Zr$_{2}$TiSiO$_{8}$ (Pm) by r²SCAN (remark: doubtful: the cell and its end members may not have kept one structure) → energy of mixing from ZrTiO4 and ZrSiO4 in the Pmn21 structure 1.323 meV/atom